Simulation summary

formula	case	theory	remark	result
F-terminated m-ZrO₂(1̄11) (18.0 F nm⁻²)	ligand transfer F* + AlH(CH3)2 → H* + AlF(CH3)2, which hands H to a top Zr atom (originally bonded to 5 F and 3 O), lateral cell area of 1.33 nm²	RPBE//r2SCAN+rVV10	not checked against measurements; the starting site has a lower form; the surface is metastable, as it has a lower form	adsorption energy before reaction (negative if bound) -0.57 eV; reaction energy (from the separated reactants to the adsorbed products, before desorption) -0.31 eV; reaction energy (from the separated reactants to the separated products, in the surface's lowest form found) -0.51 eV
hydrogen-terminated silicon (100) in the 2×1 reconstruction (one H at each end of every dimer)	one impact of a neutral 50 eV Ar atom, incident at 75° from the normal, on a line that passes 1.61 Å from H 1.4 Å above the top and 0.75 Å from H 1.4 Å above the top, slab at 0 K, at the moment of the greatest force on the projectile	r2SCAN+rVV10 on r2SCAN geometries	not checked against measurements; one trajectory, not a mean	potential energy (relative to the slab at rest and the projectile far away) 8.50 eV
S(O)₂(OH)(OOH) + SiH₂(OH)(PH₂) reaction yielding H₂SO₄ + SiH₂(OH)(OPH₂) in water	in pure water, 1 M undissociated molecules, continuum solvation only	DLPNO-CCSD(T)/CBS//B3LYP-D4 plus ωB97M-V/SMD solvation	checked against only a few measurements	Gibbs energy of reaction at 25 °C -424.2 kJ/mol
V_C near the polar-face nitrided SiO₂–4H-SiC interface	0.8 Å into the 4H-SiC from interface 2, the C face, (000-1), of 4H-SiC against nitrided SiO2, at a site bonded to 1 O + 3 Si	HSE06 hybrid DFT	one site in one model; the defect moves or rebonds away from this site; this method missed its lab check	transition level above valence band of 4H-SiC (+2/0) 0.86 eV; transition level below conduction band of 4H-SiC (+2/0) 2.28 eV; transition level above valence band of amorphous SiO2 (+2/0) 3.13 eV; transition level below conduction band of amorphous SiO2 (+2/0) 4.34 eV